[ωB97M-V//r2SCAN+rVV10] α-cristobalite SiO2(101) surface with 4.9 OCH3 groups per nm², reaction MoOCl4 → MoOCl4* (with its Mo=O added across a bond of the surface's Si, which opens), 1.63 nm² cell (remark: not checked against measurements): E(adsorbed products) − E(separated reactants) = 1.16 eV
[optB88-vdW//r2SCAN+rVV10] amorphous HfO2 with 6.7×10¹⁴ OH/cm², reaction O-H* + Y(MeCp)3 → O-Y(MeCp)2* + MeCpH (Y(MeCp)3 = tris(methylcyclopentadienyl)yttrium) at a full inhibitor layer of butanethiol (bound by BuSH + OH* → C4H9S* + H2O; 3.3 per nm²), 1.19 nm² cell (remark: not checked against measurements; a spectator ligand has slipped on or left its metal; a surface atom is drawn up, over an unknown barrier; one patch of a glass that a learned potential made): E(adsorbed products) − E(separated reactants) = 0.28 eV
[optB88-vdW//r2SCAN+rVV10] clean TiN (100) facet, reaction Ru(tmm)(CO)3 → Ru(tmm)(CO)2* + CO* (Ru(tmm)(CO)3 = tricarbonyl(trimethylenemethane)ruthenium) at a full inhibitor layer of dichlorodimethylsilane (bound by SiMe2Cl2 → SiC2H6Cl* + Cl*; 1.7 per nm²), less one molecule per cell,, 1.78 nm² cell (remark: not checked against measurements): E(adsorbed products) − E(separated reactants) = -0.27 eV
[optB88-vdW//r2SCAN+rVV10] bare (111) face of copper, reaction C5H7N2* + H2 → IMe + H* at a full inhibitor layer of 1,3-dimethylimidazol-2-ylidene (bound by IMe → C5H7N2* + ½ H2; 3.4 per nm²), 1.48 nm² cell (remark: r2SCAN+rVV10 missed its lab check on layers' densities and losses): E(adsorbed products) − E(separated reactants) = -0.76 eV, ΔE, separated reactants → separated products = 0.55 eV, ΔE, separated reactants → separated products, annealed surface = 0.42 eV, energy required to desorb the gaseous product = 1.31 eV